With HISS, we obtain for N on O's site with added F near the interface of amorphous HfO2 on amorphous In2O3 (5.5 Å into the amorphous In2O3 from interface 1) (remark: one site in one model; the glass itself may hold the carrier; includes a wider rearrangement of the stack; an unsure charge correction; its depth differs with its charge; the same calculation in HSE06 missed its lab check) an Et − Ev (+6/+4), a-In2O3 of 2.37 eV.